Compound  Symmetry  Case  Functional  Remark  Result
Al2O3 on In-terminated InP(001)  -  O atom (bonded to 2 Al at 1.80 to 1.81 Å and 1 In at 2.25 Å; 2.3 Å from the defect's centre; 1.1 Å into the amorphous Al2O3 from the interface) at an In dangling bond (backed by two P and one O) (charge +1; 0.6 Å into the InP from the interface) in a stack  PBEsol ΔSCF on HSE06 geometries  atoms' shifts narrowly missed their lab check; one small model of the interface; the defect has rebonded away from its first site  O 1s core-electron binding energy shift (ΔCEBE), zeroed at the interior average of the amorphous Al2O3 film without the defect -0.21 eV; ΔE_init(O 1s) relative to the mean binding energy inside defect-free a-Al2O3 0.66 eV; screening contribution to the O 1s binding-energy shift with respect to the average inside the a-Al2O3 without the defect -0.87 eV
gaseous Ti(NMe2)3(OSiH3)  -  name: tris(dimethylamido)(siloxo)titanium  PBE0-D3(BJ)//ωB97X-D3(BJ)  not checked against measurements  vertical ionization potential 7.58 eV; ionization energy (adiabatic) 6.87 eV; electron affinity E(optimized neutral) − E(optimized anion) 0.48 eV; anion VDE 1.16 eV
amorphous In-Ga-Zn-O (In:Ga:Zn = 10:1:1)  -  O atom (neighbours Zn at 2.02 Å (which has 5 O), In at 2.12 Å (6 O), In at 2.12 Å (5 O), In at 2.33 Å (6 O)), pristine, quenched model 5, 1 eV broadening, energies calibrated against the measured ZnO peak  LAK with a full core hole on r2SCAN geometries  not checked against measurements; a learned potential made the glass  maximum cross-section σ_max of the 1st of 3 O K-edge absorption peaks 0.74 Mb; σ_abs at O K-edge peak 2 of 3 0.96 Mb; oxygen K-edge X-ray absorption cross section at peak 3 of 3 0.33 Mb
MoS2 (2H polytype, P63/mmc) containing 5.8×10²⁰ As atoms per cm³ on 1.56% of its S lattice sites  -  layered bulk crystal, periodic neutral dopants, pristine r2SCAN+rVV10 cell, no SOC  HSE06 on r2SCAN+rVV10 geometries  this method missed its lab check  calculated doped-minus-undoped band gap difference using the host-like band edges -0.102 eV
the gas-phase protolysis Rh(hfac)(CO)2 + (CH3)2NNH2 → Rh(CH3N(CH3)NH)(CO)2 + Hhfac  -  Hhfac: hexafluoroacetylacetone (enol), hfac: hexafluoroacetylacetonate  PW6B95-D3(BJ) on a saddle from the learned potential OrbMol-v2  not checked against measurements; DFT didn't confirm this saddle  Eel(TS) − Eel(separated reactants) for singlet step 2 of 2 19.3 kJ/mol
gas-phase reaction SiH2I2 + HBr → SiH2BrI + HI  -  -  CCSD(T)//ωB97X-D3(BJ)  -  ΔrH(298 K) -8.7 kJ/mol
O dangling bond (backed by one Al) near the interface of amorphous Al2O3 on monolayer WSe2  -  1.1 Å into the amorphous Al2O3 from interface 2, total charge 0, reaction: O-H → bare O + H on a nearby anion  HSE06+D3(BJ)  one path at one site in one model; not checked against measurements  Ea,fwd 1.01 eV; reverse activation energy 0.15 eV; energy difference between final and initial states, E_f − Ei 0.86 eV
amorphous In-Ga-Zn-O (In:Ga:Zn = 1:4:1)  -  O atom (bonded to 3 Ga and 1 Zn; to 2 Ga and 1 Zn without the defect; 3.43 Å from the defect) at interstitial H (charge -1; as a hydroxyl; nearest metals Ga at 2.4 Å, Ga at 2.5 Å, Ga at 2.6 Å, Ga at 3.0 Å and In at 3.1 Å)  HSE06 on r2SCAN geometries  such values missed their lab check; a learned potential made the glass; metals trap two of the electrons, and in HSE06 such forms are almost never as stable as charge +1  ¹⁷O C_Q -2.41 MHz
In-Zn-O in the amorphous phase (In:Zn at. ratio 1:2)  -  O atom (bonded to 1 In and 3 Zn; 3.19 Å from the defect) at an O vacancy holding one H (charge +1; as H on metal; the missing O was bonded to 1 In and 3 Zn; nearest metals Zn at 1.9 Å, Zn at 2.0 Å, In at 2.3 Å, Zn at 2.6 Å and Zn at 3.4 Å)  HSE06 on r2SCAN geometries  such values missed their lab check; a learned potential made the glass  ¹⁷O C_Q 4.18 MHz
Ti-doped wurtzite Zn0.67Mg0.33O with Ti on 4.17% of cation sites and charge-compensating vacancies on 4.17% of cation sites  -  cell and ions relaxed to zero stress, one Zn28Mg16Ti2O48 SQS cell, single ferroelectric domain  DFT-LDA  not checked against measurements  piezoelectric constant e33 2.03 C/m2; piezoelectric constant e31 -0.40 C/m2; piezoelectric constant e15 -0.43 C/m2; e31,f -2.02 C/m2
Ta2N  P-3m1  free-standing 0.44 nm diameter [10-10] nanowire, 6 atoms per repeat, as Ta4N2  DFT (r2SCAN)  this method missed its lab check on elements' work functions; magnetic here, unlike the bulk, perhaps spuriously; counted from a Fermi level inside its gap  electron work function 3.23 eV
beta-Ga2O3 (010) (clean surface)  -  C atom (bonded to O and Mo; one of 5 alike) of intact adsorbed Mo(CO)6, 0.73 nm⁻² coverage  HSE06 ΔSCF on r2SCAN+rVV10 geometries  its lab check passed, but had no case like this; the surface is metastable, as it has a lower form; less sure, as electrons probably drifted into a level that the hole pulls down  C 1s core ionization energy (relative to the vacuum level of the surface with no adsorbate, calibrated using one experimental peak) 293.87 eV